Simulation summary

Formula & Symmetry & Case & Functional & Remark & Result \\
\hline
BaTiH4 & R-3m & - & r2SCAN & without LO-TO splitting & ω$_{max}$(Γ) 1552 cm-1 \\
Mo$_{4}$SSe$_{3}$Te$_{4}$ & Cm & shear strain of +2.4% between the [010] and [100] directions & revTPSS & - & reciprocal of the direction-averaged inverse hole effective mass 1.713 m_e \\
Ni$_{5}$Ti & Cmmm & - & SevenNet-l3i5 (machine-learned potential) & - & lowest zone-center optical phonon frequency (negative if imaginary) 157.2 cm-1 \\
GaSr$_{3}$ & P4/mmm & - & HSE06 & doubtful & average v$_{F}$ 4.130 10⁵ m/s \\
HfTaW₆S₁₂Se₄ & Imm2, No. 44 & at 1 GPa & GFN1-xTB (tight binding) & - & D(E) averaged from about 0.4 eV below to about 0.4 eV above E$_{F}$ 0.270 states/eV per atom \\
Sb4MnSe8 & R-3m & on the lattice of Ti4MnSe8 & HSE06 & - & magnetic moment per atom 0.38 μB/atom \\
ZnHgCd$_{2}$S$_{4}$ & Pm & - & r2SCAN & - & ⟨d⟩ from the S site to its 4 NNs 2.503 Å \\
Pb2SiC & R3m & at 1.5 GPa & HSE06 & - & calculated bandgap 0.00 eV \\
Ge$_{2}$Si$_{7}$C & R3m & - & TASK & - & D(E) averaged from about 0.2 eV below to about 0.2 eV above E$_{F}$ 0.029 states/eV per atom \\
ordered Mo$_{0.5}$W$_{0.5}$Se$_{3}$ & P4mm & - & PBEsol & doubtful & D(E) averaged from about 0.2 eV below to about 0.2 eV above E$_{F}$ 0.333 states/eV per atom \\
Ga$_{2}$Ni$_{4}$CdMg & Cmmm & with the lattice vectors of MgCdPt$_{4}$Ga$_{2}$ & HSE03 & - & calculated bandgap 0.00 eV \\
La2Zr2O7 & Fd-3m & +2.4% biaxial strain in the (111) plane, other dimensions held & r2SCAN & - & E$_{strain}$ 19.43 meV atom⁻¹; mean biaxial stress (tension positive) 8.511 GPa \\
Ga$_{3}$ZnPt$_{4}$Y$_{2}$ & P$\bar{4}$m2 & ε = -3.6% along [110], all other strain components zero & mBEEF & - & D(E) averaged from about 0.2 eV below to about 0.2 eV above E$_{F}$ 0.387 states/eV per atom; E$_{strain}$ 14.93 meV atom⁻¹; tension-positive uniaxial stress -7.832 GPa \\
Co$_{3}$Ta & R$\bar{3}$m & - & RPA@r2SCAN & - & heat of formation -0.14 eV per atom \\
Sn$_{2}$AuPdAg$_{2}$ & P4/nmm & - & PET-OMat-S (machine-learned potential) & - & V/N 20.1 A^3/atom \\
Mo2IrCo2Pt3 & Pmm2 & - & vdW-DF-C09 & - & magnetic moment per atom 0.44 μB/atom \\
AgLaO$_{3}$ & Ama2 & - & PBEsol & - & V/N 14.6 A^3/atom \\
cubic Ti₂CoMg & F4̄3m, No. 216 & - & HSE06 & doubtful & D(E) averaged from about 0.2 eV below to about 0.2 eV above E$_{F}$ 0.327 states/eV per atom; spin polarization near the Fermi level 35.87 %; largest local spin magnetic moment μ$_{spin}$ 1.802 μB \\
GaFe$_{2}$AsO$_{6}$ & R3 & - & PBE+U & - & magnetic moment per atom 0.00 μB/atom \\
SnAuZr & P6$_{3}$mc & - & PBEsol & - & heat of formation -0.53 eV per atom \\
SnZn$_{4}$Cu$_{5}$ & P4/mmm & - & r2SCAN+SOC & doubtful: it includes the strain energy of another functional's geometry & heat of formation 0.00 eV per atom \\
Co$_{8}$W$_{2}$NbTa & P3m1 & - & PBEsol & - & elastic stiffness constant C$_{33}$ 510.2 GPa; elastic stiffness constant C$_{44}$ 99.01 GPa; Poisson's ratio (Voigt–Reuss–Hill average) 0.305; polycrystalline longitudinal elastic wave velocity v$_{l}$ 6.021 km s⁻¹; isotropic aggregate V$_{S}$ 3.190 km s⁻¹; elastic Debye temperature θ$_{D}$ 464.8 K \\
FeCuCaP$_{2}$ & I$\bar{4}$m2 & - & PBEsol+DMFT & not the ground state & maximum PM-phase persistent d-shell moment 1.330 μB; largest instantaneous d-shell magnetic moment 1.992 μB; quasiparticle mass enhancement 1/Z 2.924 \\
Nb$_{2}$CrCN$_{2}$ & I4/mmm & - & PET-OMat-S (machine-learned potential) & - & lowest zone-center optical phonon frequency (negative if imaginary) -131.1 cm-1 \\